{"compound": "AlMe2Cl adsorbed on GaN(10-10), with one NH2 on each top Ga and one H on each top N", "system": "non-dissociative adsorption, θ = 1.01 nm⁻²", "method": "r2SCAN+rVV10", "remark": "not checked against measurements; counts from the monomer, though the vapour can be largely dimers", "adsorption energy (negative if bound) [eV]": -1.99}
{"compound": "WF6 adsorbed on W(110)", "method": "rev-vdW-DF2", "remark": "this method missed its lab check; an adsorbed state has a lower form, perhaps behind a barrier; some starts fell apart, so it may be short-lived", "adsorption energy (negative if bound) [eV]": -1.14, "formation energy (against W(s), HF(g) and H2(g)) [eV]": -3.90}
{"compound": "CH4 adsorbed on Al/Co-terminated CoAl(110)", "method": "optB88-vdW//rev-vdW-DF2", "remark": "the same calculation in rev-vdW-DF2 missed its lab check", "adsorption energy (negative if bound) [eV]": -0.15}
{"compound": "HCl adsorbed on Al-terminated θ-CuAl2(001) precovered with 13.7 O per nm²", "system": "1.46 nm² cell", "method": "RPBE//rev-vdW-DF2", "remark": "the same calculation in rev-vdW-DF2 missed its lab check on clean surfaces; the surface itself rearranges; the layer rearranges into a lower form than its reference; an adsorbed state may be short-lived; the layer has a lower arrangement that the search missed; may include a further rebuilding of the surface", "adsorption energy (negative if bound) [eV]": 0.74}